ordered Ga0.25In0.75P0.75Sb0.25 (No. 8)
functional: PET-OMat-S (machine-learned potential)
ΔHf: -0.1 eV atom⁻¹